First-principles data

Within HSE06 hybrid DFT, the (100) surface of AgAl3 intermetallic (P4/nmm) (5.7-Å-thick slab) is found to have a density of states within about 0.2 eV of the Fermi energy of 0.243 states/eV per atom.
The (111) surface of Sc6Al2O (Fm-3m) (15.2 Å film) was studied in HSE06 hybrid DFT, where its density of states within about 0.2 eV of the Fermi energy equals 0.793 states/eV per atom.
The (110) surface of Nb3Ir4Zn intermetallic (P4/mmm) (10.1-Å-thick slab) was studied in r2SCAN+D3(BJ)-ATM, where its density of states within about 0.2 eV of the Fermi energy equals 0.861 states/eV per atom.
The (100) surface of Pt8Ag (I4/mmm) (5.0 Å film) was studied in r2SCAN meta-GGA, where its density of states within about 0.2 eV of the Fermi energy equals 1.305 states/eV per atom.